Compound; Case; Method; Remark; Result
Ru thermal ALD on Ru(0001) with RuF₅ as the precursor and H₂O as the co-reactant; doses: 10 Pa for 2 s then 100 Pa for 10 s, with 5 s purges; a mean-field microkinetic model on rev-vdW-DF2 (worse than guessing on published processes); "this model missed its lab check; no growth of Ru, with solid RuO2 favoured; that may be false, as this functional puts deposition too far uphill"; "net growth per cycle of ruthenium at a deposition temperature of 200 °C 0.00 atoms/nm²; net growth per cycle of ruthenium at a deposition temperature of 300 °C 0.00 atoms/nm²; net growth per cycle of ruthenium at a deposition temperature of 400 °C 0.00 atoms/nm²"
thermal ALD of RuSi on Ru/Si-terminated CsCl-type RuSi(110) from Ru(dmbd)(CO)3, then SiCl4, then H2; doses: 10 Pa for 2 s then 100 Pa for 10 s then 100 Pa for 10 s, with 5 s purges, dmbd: 2,3-dimethylbutadiene; a mean-field microkinetic model on rev-vdW-DF2 (worse than guessing on published processes); "this model missed its lab check; growth from the precursor alone may be false; the model has no sink for the precursor's carbon, so any that stays limits growth; some by-products' volatility is assumed; self-limited growth, with solid C favoured"; "net growth per cycle of ruthenium at a deposition temperature of 400 °C 2.5 atoms/nm²; net growth per cycle of silicon at a deposition temperature of 400 °C 2.3 atoms/nm²"